First-principles data

Compound & Space group & System & Method & Remark & Result \\
\hline
ordered Sn$_{0.5}$Ge$_{0.25}$Si$_{0.25}$ & Pmm2, orthorhombic & -1.5% uniaxial strain parallel to [010] & BLYP & - & mean density of states in a window of roughly ±0.2 eV centred on E$_F$ 0.107 states/eV per atom; E(ε) − E(0) 1.436 meV per atom; σ (uniaxial, tension positive) -1.072 GPa \\
ordered CGe$_{0.5}$Si$_{3.5}$ & Imm2, orthorhombic & - & PBEsol & - & speed of sound (shear waves, polycrystal) 4.805 km/s; θ$_D$ from elastic constants 630.5 K \\
n = 3 Ruddlesden–Popper Sr$_4$Ti$_3$O$_{10}$ & - & biaxial ε$_∥$ = +1%, (001) plane & r2SCAN+D3(BJ) & - & cell volume per atom 12.7 Å³/atom \\
NiAs-type TiSe & P6$_3$/mmc, hexagonal & biaxial ε$_∥$ = +2%, (11-20) plane & HISS & doubtful & avg. Fermi velocity v$_F$ 3.329 10⁵ m/s \\